First-principles data

Cu₃HfSc₂ (Cmmm); r²SCAN; Hf NQCC (absolute value) 515 MHz; Hf NQR frequency ν_NQR (highest line) 107 MHz